## aluminum nitride, Fe_Al defect, charge +1, spin 2, about C3v symmetry, nucleus: Al with 4 N at 1.88 to 1.94 Å, 3.06 Å from the atom with the most spin, mean of 3 alike
DFT-HSE06 results
²⁷Al quadrupolar coupling constant: 6.13 MHz
η_EFG: 0.14
net spin within the atom's Voronoi cell: 0.004 electrons
net s-electron spin within the atom's projector augmented-wave sphere: 0.001 electrons
N_d↑ − N_d↓ in the atom's PAW sphere: 0.001 electrons

## sapphire (aluminum oxide), Ge_Al-C_Al complex, charge +1, spin 1/2, about C3 symmetry, nucleus: Al with 6 O at 1.88 to 1.96 Å, 2.75 Å from the atom with the most spin
PBEsol on HSE06 geometries results
²⁷Al quadrupolar coupling constant: 1.63 MHz
net spin within the atom's Voronoi cell: 0.013 electrons